With PBEsol on r2SCAN geometries, we obtain for an added La atom in a-SiBCN (8% H) (charge state +3, E_F at midgap, averaged over the lowest-energy site of each cell) (remark: not checked against measurements; the glass is a bond-switching model; the guest binds to a flaw of the glass in some cells; the glass settled further in some cells) a solution energy (against bulk La) of -1.93 eV and a solution energy (against a free La atom) of -6.67 eV.
With harmonic transition-state theory on optB88-vdW//rev-vdW-DF2, we obtain for the reaction Ir(CH2CHCH2)3* → Ir(CH2CHCH2)2* + CH2CHCH2* on Ir(211) (remark: the same calculation in rev-vdW-DF2 missed its lab check on barriers) a log10 of the forward rate constant in s⁻¹ (200 °C) of 11.1, a log10 of the forward rate constant in s⁻¹ (300 °C) of 11.5, a log10 of the forward rate constant in s⁻¹ (400 °C) of 11.7, a log10 of the backward rate constant in s⁻¹ (300 °C, per site at unit coverages) of -2.7 and a log10 of the reaction probability per collision from the gas (300 °C) of 0.0.
With r2SCAN, we obtain for heavily doped InGaZnO4 (R3m) in which 1.4×10²¹ hafnium atoms per cm³ replace 11.1% of the zinc atoms (layered Ga/Zn ordering, periodically repeated neutral impurities, r2SCAN lattice of the pure host crystal, spin-orbit coupling not included) (remark: not checked against measurements) a Fermi level above the conduction band edge (undoped host with as many electrons in rigid bands) of 1.875 eV and a density of states at the Fermi level (undoped host with as many electrons in rigid bands) of 3.1e+21 per eV per cm³.
With r2SCAN on r2SCAN+rVV10 geometries, we obtain for a surface Ru atom (bonded to 6 Al and 4 Ru, and to Al of the adsorbate; level with the adsorbate-free surface's top heavy atom) beside reacted AlMeCl2 (split into CH3AlCl (on Ru) and Cl (on Al and Ru)) on clean (110) surface of RuAl (1.00 nm⁻² coverage) (remark: other products may be lower) a Bader charge of Ru (ground state) of -2.36 e and a Bader charge of Ru (with the core hole, counting its charge) of -2.10 e.
Calculations on the gas-phase reaction CHF3 → CF3 + H with optB88-vdW//PBE0-D3(BJ) (remark: not checked against measurements) yield a reaction enthalpy at 298 K of 430.6 kJ/mol.
Calculations on gaseous GeH3(OSiMe3) (name: (trimethylsiloxy)germane) with ωB97M-V//ωB97X-D3(BJ) (remark: the ion is at best metastable) yield a Ge 4p share of the extra electron's orbital in the relaxed anion of 47 %, a Ge 4s share of the extra electron's orbital in the relaxed anion of 16 %, a H 1s share of the extra electron's orbital in the relaxed anion of 16 %, a O 2p share of the extra electron's orbital in the relaxed anion of 15 %, a share of the extra electron's orbital in the relaxed anion that lies outside the free atoms' occupied shells of 4 % and a root-mean-square radius of the extra electron's orbital in the relaxed anion of 2.1 Å.
Calculations on interstitial O2 in an amorphous In–Ga–Zn oxide with atomic ratio In:Ga:Zn = 2:3:1 (next to a cavity, relaxed structure at charge 0: triplet-state O2, first O not metal-bound, second O bound to Zn at 2.21 Å, E_F = E_C, O2 gas reference) with DD-PBE0 (remark: a learned potential made the glass; not checked against measurements, and a related check on crystals missed; without dispersion; one site in one model) yield a formation energy (charge 0) of 1.88 eV, a formation energy (charge -1) of 0.20 eV and a formation energy (charge -2) of -0.74 eV.
With ωB97X-D3(BJ), we obtain for the transition state of the gas-phase protolysis MoH2Cp2 + N2H4 → MoH2(NH2NH)Cp + CpH (singlet path) a Mo-C distance (breaking bond) of 2.83 Å, a Mo-C Mayer bond order (breaking bond) of 0.44, a H-N distance (breaking bond) of 1.37 Å, a H-N Mayer bond order (breaking bond) of 0.33, a Mo-N distance (forming bond) of 2.06 Å and a Mo-N Mayer bond order (forming bond) of 1.11.
With optB88-vdW//rev-vdW-DF2, we obtain for CH3CCH2 adsorbed on Ni-terminated δ-Ni2Si(100) (axes b < a < c) (remark: the same calculation in rev-vdW-DF2 missed its lab check) a formation energy (against CH4(g) and H2(g)) of 2.31 eV.
Calculations on CH3C(C)OH adsorbed on Ru/Si-terminated CsCl-type RuSi(110) with rev-vdW-DF2 (remark: this method missed its lab check) yield a formation energy (against CH4(g), H2O(g) and H2(g)) of 3.10 eV.
With CCSD(T)//PBE0-D3(BJ), we obtain for the gas-phase reaction NbCl4(NHMe) → NbCl4 + NHMe (remark: not checked against measurements) a bond dissociation enthalpy at 298 K of 265.7 kJ/mol.
Calculations on a C atom (bonded to N and 2 C; 2.8 Å above the adsorbate-free surface's top heavy atom) of intact adsorbed benzotriazole on O-precovered Ru(0001) (0.25 ML, hcp sites, 2×2) (0.99 nm⁻² coverage) with r2SCAN ΔSCF on r2SCAN+rVV10 geometries (remark: its lab check passed, but had no case like this) yield a core-level C 1s binding energy (from the Fermi level, calibrated to one measured line) of 285.74 eV.
With HISS, we obtain for N on Si's site near the interface of SiO2 on Si(001) (2.8 angstroms inside the silicon from interface 1) (remark: one site in one model; shallow levels aren't counted; includes a wider rearrangement of the stack) a stable charge with the Fermi level at the VBM of Si of 1 e and a stable charge with the Fermi level at the CBM of Si of -1 e.
With a collision-limit estimate on r2SCAN-D4//PBE0-D3(BJ), we obtain for the gas-phase reaction [TaI5]2 → 2 TaI5 (remark: not checked against measurements; at the collision or kT/h limit) a log10 of an upper bound on the high-pressure rate constant in s⁻¹ (200 °C) of 13.0 and a log10 of an upper bound on the high-pressure rate constant in s⁻¹ (300 °C) of 13.1.
Calculations on the zirconium–niobium neutral-atom pair in isolation (lowest electronic state found, unrestricted calculation) with scalar-relativistic r2SCAN (remark: spin-contaminated, so the true ground state's may differ) yield a net number of unpaired spins (0.35 Å apart) of 1 and a net number of unpaired spins (1.8 Å apart) of 1.
Calculations on the etch step (*Ge)(*Si)(*SiCl)GeCl + HCl(g) → (*Si)(*SiCl)GeCl2 + *GeH (HCl breaking the Ge-Ge back bond) on Cl-terminated Si0.5Ge0.5(100)-(2×1) with one Cl per dimer atom (at the Ge that starts bonded to Cl at 2.16, Si at 2.40, Si at 2.47 and Ge at 2.44 Å, whose 2.44 Å bond breaks, 1.22 nm² cell) with transition-state theory on HSE06-D3(BJ)//r2SCAN+rVV10 with a ωB97M-V cluster correction (remark: r2SCAN+rVV10 missed its lab check on barriers; a lower path may exist; one random arrangement of the alloy) yield a log10 of the rate of crossing the barrier in s⁻¹ (from the gas at 1 Torr, per free site, 25 °C) of -32.1, a log10 of the rate of crossing the barrier in s⁻¹ (from the gas at 1 Torr, per free site, 250 °C) of -17.2, a log10 of the rate of crossing the barrier in s⁻¹ (from the gas at 1 Torr, per free site, 600 °C) of -9.1 and a log10 of the rate constant of crossing the barrier in s⁻¹ (from the adsorbed state, 25 °C) of -25.4.
Calculations on interstitial P in Al3Sc [Pm-3m] (most stable site, P next to 5 Al and 4 Sc, host Al displaced off the lattice sites, P taken from PH3 with release of H2) with PBEsol on rescaled r2SCAN geometries (remark: not checked against measurements) yield a solution energy (without zero-point energy) of 1.85 eV and a solution energy (with zero-point energy from r2SCAN) of 1.67 eV.
Calculations on the gas-phase dissociation WH2F2 → WH2F + F with CCSD(T)//ωB97X-D3(BJ) (remark: not checked against measurements; a ground state's spin is unsure) yield a bond dissociation energy at 0 K of 5.77 eV.
With scalar-relativistic LDA, we obtain for the lithium–oxygen neutral-atom pair in isolation (lowest state found, E(AB) − E(A) − E(B)) (remark: not checked against measurements) an interaction energy (0.05 Å apart) of 5099.7 eV, an interaction energy (0.07 Å apart) of 3283.4 eV, an interaction energy (0.1 Å apart) of 1994.0 eV, an interaction energy (0.125 Å apart) of 1424.6 eV, an interaction energy (0.15 Å apart) of 1060.0 eV and an interaction energy (0.2 Å apart) of 628.9 eV.
With r2SCAN+rVV10//rev-vdW-DF2, we obtain for the reaction CH3C(CH)O* → CH3CCH* + O* on Al/Rh-terminated RhAl(110) (remark: the same calculation in rev-vdW-DF2 missed its lab check) an activation barrier from the adsorbed reactant of 0.91 eV.
With r2SCAN+rVV10, we obtain for a top Hf atom (originally bonded to 4 O and 3 Cl) carrying 1 dmae (the surface has 1 Cl fewer; dmae = 2-dimethylaminoethoxide) on HfO2(-111) (monoclinic, chlorinated surface, 9.2 Cl/nm²) (surface unit cell of 1.31 nm²) (remark: includes the strain of a crowded layer) a Bader charge of the Hf atom of 2.53 e, a total Bader charge of the ligands of -0.57 e, an outward displacement of the Hf atom of 3.36 Å, a length of the Hf atom's shortest bond to the surface of 2.46 Å and a number of the Hf atom's remaining bonds to the surface of 2.
Calculations on an interstitial Sb atom in porous organosilicate glass (SiCOH) with two methyls per three Si atoms (Fermi energy at midgap) with HSE06 on r2SCAN geometries (remark: not checked against measurements; the glass is a bond-switching model) yield a most stable charge state of 0.00 e.
With r2SCAN+rVV10, we obtain for SiH3(NMe2) adsorbed on Si(100)-(2×1), with one Cl on each dimer atom (molecular adsorption, coverage 0.85 nm⁻²) a shortest nonbonded distance from adsorbate N to surface Cl of 3.08 Å.
With r2SCAN, we obtain for wurtzite GaN doped with 8.33% Lu on the cation sites ((0001) film, +2% epitaxial strain, one Ga44Lu4N48 SQS supercell) (remark: the same calculation in r2SCAN+rVV10 missed its lab check) an optical permittivity perpendicular to c of 5.68 and an optical permittivity along c of 5.71.